Computed values

Task: estimate the r2SCAN result for orthorhombic BeCdS<sub>2</sub> (space group Pna2<sub>1</sub>).
Answer: calculated E<sub>g</sub> of the non-polar reference phase 2.47 eV

Q: What does r2SCAN + SOC give for orthorhombic MgSrBaAs<sub>2</sub> (space group Cmc2<sub>1</sub>)?
A: The undoped thermopower S at 600 K with relaxation time inversely proportional to the DOS is -722 μV/K and the undoped thermopower S at 900 K with relaxation time inversely proportional to the DOS is -559 μV/K.